amorphous HfO2 with 6.7×10¹⁴ OH/cm², reaction O-H* + Hf(NMe2)4 → O-Hf(NMe2)3* + HNMe2 (Hf(NMe2)4 = tetrakis(dimethylamido)hafnium) at a full inhibitor layer of methanethiol (bound by MeSH + OH* → CH3S* + H2O; 3.3 per nm²), less one molecule per cell,, 1.19 nm² cell, gas at 10 Pa | transition-state theory on optB88-vdW//r2SCAN+rVV10 (remark: not checked against measurements; one patch of a glass that a learned potential made; with estimated vibrations) | log10 of the rate constant from the adsorbed state in s⁻¹ at 250 °C: 12.7 | log10 of the reactive uptake coefficient at 250 °C: 0.0
amorphous Al2O3 with 7.2×10¹⁴ OH/cm², reaction C3H7Cl2OSi* + H2 → C3H8Cl2OSi + H* at a full inhibitor layer of trichloro(propyl)silane (bound by Si(nPr)Cl3 + H* → SiC3H7Cl2* + HCl; 2.7 per nm²), 1.11 nm² cell, gas at 10 Pa | transition-state theory on HSE06-D3(BJ)//r2SCAN+rVV10 (remark: r2SCAN+rVV10 missed its lab check on layers' densities and losses; one patch of a glass that a learned potential made; the slab has a lower form; with estimated vibrations) | log10 of the rate constant from the adsorbed state in s⁻¹ at 250 °C: -10.9
TiN(100) (clean surface), reaction [C2H3O2]* + Ru(chd)(CO)3 → [C2H3O2]Ru(chd)(CO)2* + CO (Ru(chd)(CO)3 = tricarbonyl(1,3-cyclohexadiene)ruthenium) at a full inhibitor layer of acetic acid (bound by AcOH → C2H3O2* + ½ H2; 5.6 per nm²), 1.78 nm² cell, gas at 10 Pa | transition-state theory on optB88-vdW//r2SCAN+rVV10 (remark: not checked against measurements; from a constrained structure, not a true saddle; its electronic state is in doubt; with estimated vibrations) | log10 of the rate constant from the adsorbed state in s⁻¹ at 250 °C: -27.5
amorphous SiO2 with 4.1×10¹⁴ OH/cm², reaction [C2H3O2]* + Mo(NtBu)2(NMe2)2 → NMe2* + [C2H3O2]Mo(NtBu)2(NMe2) (Mo(NtBu)2(NMe2)2 = bis(tert-butylimido)bis(dimethylamido)molybdenum) at a full inhibitor layer of acetic acid (bound by AcOH + OH* → C2H3O2* + H2O; 3.4 per nm²), less one molecule per cell,, 1.45 nm² cell, gas at 10 Pa | transition-state theory on optB88-vdW//r2SCAN+rVV10 (remark: not checked against measurements; an unconfirmed saddle; one patch of a glass that a learned potential made; the slab has a lower form; with estimated vibrations) | log10 of the rate constant from the adsorbed state in s⁻¹ at 250 °C: 3.4
clean copper (111) surface, reaction Hf(NEtMe)4 → Hf(NEtMe)3* + NEtMe* (Hf(NEtMe)4 = tetrakis(ethylmethylamido)hafnium) at a full inhibitor layer of ethanol (bound by EtOH → C2H5O* + ½ H2; 4.7 per nm²), 1.48 nm² cell, gas at 10 Pa | transition-state theory on rev-vdW-DF2//r2SCAN+rVV10 (remark: not checked against measurements; from a constrained structure, not a true saddle; the inhibitors move aside, over an unknown barrier; with estimated vibrations) | log10 of the rate constant from the adsorbed state in s⁻¹ at 250 °C: 0.1
a-WO3 with 4.1 OH/nm² (W native oxide model), reaction [C2H3O2]* + MoO2Cl2 → Cl* + [C2H3O2]MoO2Cl at a full inhibitor layer of acetic acid (bound by AcOH + OH* → C2H3O2* + H2O; 3.4 per nm²), 1.46 nm² cell, gas at 10 Pa | transition-state theory on rev-vdW-DF2//r2SCAN+rVV10 (remark: not checked against measurements; one patch of a glass that a learned potential made; with estimated vibrations) | log10 of the rate constant from the adsorbed state in s⁻¹ at 400 °C: -2.7
amorphous Si3N4 with 4.3 NH2 and 4.3 NH per nm², reaction N-H* + Ru(tmm)(CO)3 → N-Ru(CO)3(tmm·H)* (Ru(tmm)(CO)3 = tricarbonyl(trimethylenemethane)ruthenium) at a full inhibitor layer of benzotriazole (bound by benzotriazole + NH2* → C6H4N3* + NH3; 3.4 per nm²), less one molecule per cell,, 1.16 nm² cell, gas at 10 Pa | transition-state theory on optB88-vdW//r2SCAN+rVV10 (remark: not checked against measurements; from a constrained structure, not a true saddle; its edge-sharing tetrahedra may be unusually reactive; one patch of a glass that a learned potential made; the slab has a lower form; the true top may be higher; with estimated vibrations) | log10 of the rate constant from the adsorbed state in s⁻¹ at 250 °C: 0.9
clean tungsten (110) surface, reaction Mo(NtBu)2(NMe2)2 → Mo(NtBu)(NMe2)2* + NtBu* (Mo(NtBu)2(NMe2)2 = bis(tert-butylimido)bis(dimethylamido)molybdenum) at a full inhibitor layer of ethanol (bound by EtOH → C2H5O* + ½ H2; 6.7 per nm²), 1.48 nm² cell, gas at 10 Pa | transition-state theory on rev-vdW-DF2//r2SCAN+rVV10 (remark: not checked against measurements; a structure isn't fully relaxed; from a constrained structure, not a true saddle; its electronic state is in doubt; the inhibitors move aside, over an unknown barrier; with estimated vibrations) | log10 of the rate constant from the adsorbed state in s⁻¹ at 250 °C: -65.5
clean ruthenium (0001) surface, reaction [C5H7O2]* + Ru(tmm)(CO)3 → [C5H7O2]Ru(tmm)(CO)2* + CO (Ru(tmm)(CO)3 = tricarbonyl(trimethylenemethane)ruthenium) at a full inhibitor layer of acetylacetone (enol) (bound by Hacac → C5H7O2* + ½ H2; 2.5 per nm²), less one molecule per cell,, 1.57 nm² cell, gas at 10 Pa | transition-state theory on optB88-vdW//r2SCAN+rVV10 (remark: not checked against measurements; from a constrained structure, not a true saddle; the top may be a constrained point on the way into the layer; with estimated vibrations) | log10 of the rate constant from the adsorbed state in s⁻¹ at 250 °C: 3.5
AlN(0001) with a mixed 3:1 NH2:NH3 termination, one group on every top Al atom, reaction AcOH → C2H3O2* + H* (AcOH = acetic acid), 1.00 nm² cell, gas at 10 Pa | transition-state theory on HSE06-D3(BJ)//r2SCAN+rVV10 (remark: r2SCAN+rVV10 missed its lab check on sticking probabilities; the polar slab has an unscreened field) | log10 of the rate constant from the adsorbed state in s⁻¹ at 250 °C: 12.4 | base-10 logarithm of the reverse rate coefficient in s⁻¹ at 250 °C: 11.0 | base-10 logarithm of the per-site forward rate in s⁻¹ at 250 °C, assuming no reverse reaction: 4.4
Cu2O(100) with 5.6 bridging OH per nm² (a model of copper's native oxide), reaction O-[C3H9Si]* + HfCl4 → O-HfCl3* + [C3H9Si]Cl at a full inhibitor layer of (dimethylamino)trimethylsilane (bound by SiMe3(NMe2) + H* → SiC3H9* + C2H7N; 2.8 per nm²), 1.43 nm² cell, gas at 10 Pa | transition-state theory on optB88-vdW//r2SCAN+rVV10 (remark: not checked against measurements; with estimated vibrations) | log10 of the rate constant from the adsorbed state in s⁻¹ at 250 °C: -10.9
bare Co(0001), reaction [C2H5O]* + Hf(NMe2)4 → NMe2* + [C2H5O]Hf(NMe2)3 (Hf(NMe2)4 = tetrakis(dimethylamido)hafnium) at a full inhibitor layer of ethanol (bound by EtOH → C2H5O* + ½ H2; 5.4 per nm²), less one molecule per cell,, 1.47 nm² cell, gas at 10 Pa | transition-state theory on rev-vdW-DF2//r2SCAN+rVV10 (remark: not checked against measurements; an unconfirmed saddle; the reference layer relaxed to a lower form; with estimated vibrations) | log10 of the rate constant from the adsorbed state in s⁻¹ at 250 °C: -7.2